Computed values

At the PBEsol level, transgranular (lattice) diffusion of Ga in fcc Au (remark: the same calculation in r2SCAN missed its lab check) shows a migration energy of the substitutional gallium–gold vacancy complex of 0.47 eV.